According to rev-vdW-DF2, the AlCl3 adsorbate on the Al/Ru-terminated RuAl(110) facet has a zero-point energy change on adsorption of 0.01 eV, a net Bader charge on the adsorbate of -0.16 e, a work function change on adsorption (one adsorbate per 1.01 nm²) of 0.35 eV and a highest harmonic wavenumber of the adsorbate of 455 cm-1. According to rev-vdW-DF2, BCl3 adsorbed on Rh(100) has a zero-point energy change on adsorption of -0.02 eV, a net Bader charge on the adsorbate of -0.34 e, a work function change on adsorption (one adsorbate per 1.16 nm²) of -0.25 eV and a highest harmonic wavenumber of the adsorbate of 583 cm-1. At the rev-vdW-DF2 level, Al(CH3)2Cl adsorbed on Al-terminated NiAl(100) shows a zero-point energy change on adsorption of 0 eV, a net Bader charge on the adsorbate of -1.30 e, a work function change on adsorption (one adsorbate per 1.0 nm²) of -0.15 eV and a highest harmonic wavenumber of the adsorbate of 3010 cm-1. According to rev-vdW-DF2, Ir(CH2CHCH2)3 on the (100) surface of iridium has a zero-point energy change on adsorption of -0.06 eV, a net Bader charge on the adsorbate of 0.23 e, a work function change on adsorption (one adsorbate per 1.86 nm²) of -1.53 eV and a highest harmonic wavenumber of the adsorbate of 3117 cm-1. At the rev-vdW-DF2 level, AlCl adsorbed on Al/Cu-terminated η2-CuAl(001) (axes b < c < a) shows a zero-point energy change on adsorption of 0.04 eV, a work function change on adsorption (one adsorbate per 1.23 nm²) of 0.23 eV and a highest harmonic wavenumber of the adsorbate of 320 cm-1.